amorphous SiO2 with 4.1 OH per nm², reaction triazole → C2H2N3* + H* (by N-H scission, opening one of the surface's Si-O bonds; triazole = 1,2,4-triazole), 1.45 nm² cell by r2SCAN+rVV10 (remark: one patch of a glass that a learned potential made; the slab has a lower form) => Bader charge of the reacting Si atom at the transition state 3.31 e, Bader charge of the reacting O atom at the transition state -1.50 e, Bader charge of the reacting H atom at the transition state 0.65 e
a-Si₃N₄ slab terminated by NH₂ (4.3 nm⁻²) and NH (4.3 nm⁻²), reaction Mo(NMe2)4 → MoC8H24N4* (in which the surface's N-Si bond parts; Mo(NMe2)4 = tetrakis(dimethylamido)molybdenum), 1.16 nm² cell by r2SCAN+rVV10 (remark: a structure isn't fully relaxed; one patch of a glass that a learned potential made; the slab has a lower form) => Bader charge of the reacting Si atom at the transition state 3.08 e